Ag2GeS3 (Imm2, #44) by r2SCAN meta-GGA -> vibrational free energy (200 K) 0.0 meV/atom
CdZn4Se5 (I-4m2) by r2SCAN meta-GGA -> vibrational free energy (200 K) -1 meV/atom
Zn4MnS5 (P3m1, #156) by r2SCAN meta-GGA -> vibrational free energy (298 K) -6 meV/atom
Co3Ir2 (C2/m, #12) by r2SCAN meta-GGA -> vibrational free energy (200 K) 9 meV/atom
MgMnSe2 (R3m) by r²SCAN+rVV10 -> vibrational free energy (200 K) 6 meV/atom
Li2ZnGeS4 (Pc, #7) by r2SCAN meta-GGA -> vibrational free energy (298 K) 9 meV/atom
AgHgAsS3 (Cc) by r2SCAN meta-GGA -> vibrational free energy (200 K) -3 meV/atom
BAsO3 (P2_1/c, #14) by r²SCAN+rVV10 -> vibrational free energy (600 K) 0.0 meV/atom
CePd2Ge2 (I4/mmm, #139) by r2SCAN meta-GGA -> vibrational free energy (50 K) 23 meV/atom, vibrational free energy (100 K) 17 meV/atom, vibrational free energy (200 K) -8 meV/atom, vibrational free energy (298 K) -45 meV/atom, vibrational free energy (600 K) -201 meV/atom, vibrational free energy (1000 K) -468 meV/atom
GaGeAsSe (P3m1, #156) by r²SCAN+rVV10 -> vibrational free energy (200 K) 7 meV/atom
RbPt(SO4)2 (P-1, #2) by r2SCAN meta-GGA -> vibrational free energy (50 K) 86 meV/atom, vibrational free energy (100 K) 84 meV/atom, vibrational free energy (200 K) 72 meV/atom, vibrational free energy (298 K) 53 meV/atom, vibrational free energy (600 K) -35 meV/atom, vibrational free energy (1000 K) -204 meV/atom